First-principles data

Crystal  Symmetry  Theory  Result
Zn4PtBa  Pmma, No. 51  r2SCAN  resistivity times mean free path along worst axis 31.1 ×10⁻¹⁶ Ω m²
AgMg2Ge2  P4/mbm, No. 127  r2SCAN  interband ε2 (0.5 eV) 11; interband ε2 (0.75 eV) 9.3; interband ε2 (1 eV) 17; interband ε2 (1.25 eV) 23; interband ε2 (1.5 eV) 20; interband ε2 (2 eV) 26